First-principles data

formula  space group  method  result
LiTlUSe₃  #63  r2SCAN+rVV10  Se 4p orbital occupancy per atom 4.5; selenium 4p band centre (filled states only, valence band top at zero) -2.36 eV
Pd₂AuO₄  #88  DFT (r2SCAN)  Pd 4d orbital occupancy per atom 8.3; mean energy of the filled palladium 4d states measured from the Fermi level -3.04 eV; Au 5d orbital occupancy per atom 8.8; mean energy of the filled gold 5d states measured from the Fermi level -3.94 eV; O 2p orbital occupancy per atom 4.9; mean energy of the filled oxygen 2p states measured from the Fermi level -3.88 eV
Co₅PtAl₆  #65  DFT (r2SCAN)  Co 3d orbital occupancy per atom 8.1; mean energy of the filled cobalt 3d states measured from the Fermi level -1.99 eV; Pt 5d orbital occupancy per atom 9.0; mean energy of the filled platinum 5d states measured from the Fermi level -4.96 eV; Al 3p orbital occupancy per atom 2.3; mean energy of the filled aluminum 3p states measured from the Fermi level -4.51 eV
La₃Pt₄Cu₂  #12  DFT (r2SCAN)  Cu 3d orbital occupancy per atom 9.7; mean energy of the filled copper 3d states measured from the Fermi level -2.90 eV